DFT results

With r2SCAN+rVV10, we obtain for the etch step (*Si)3SiCl + HF(g) → (*Si)2SiClF + *SiH (HF breaking the Si-Si back bond) on Si(111), with one Cl on each top Si atom (1.15 nm² cell) (remark: other bonds change too) a zero-point energy correction to the activation barrier, relative to the adsorbed state of -0.11 eV, a zero-point energy correction to the transition-state energy, relative to the separated reactants of -0.08 eV and a ZPE correction to the reaction energy (separated reactants → product) of 0.03 eV.
With r2SCAN+rVV10, we obtain for the etch step (*N)3Si(NH2) + HF(g) → (*N)2SiF(NH2) + *NH (HF breaking the Si-N back bond) on non-crystalline Si$_3$N$_4$ with surface concentrations [NH$_2$] = 4.3 nm⁻² and [NH] = 4.3 nm⁻² (at the Si that starts bonded to N at 1.73, N at 1.73, N at 1.79 and N at 1.79 Å, whose 1.79 Å bond breaks, 1.16 nm² cell) (remark: one patch of a glass that a learned potential made; one site of one small amorphous model; the surface is metastable, as it has a lower form) a ΔZPE‡ (relative to the adsorbed state) of 0.01 eV, a ZPE correction to the transition-state energy relative to the separated reactants of 0.09 eV and a zero-point vibrational energy (ZPVE) correction to the pre-reaction adsorption energy of 0.07 eV.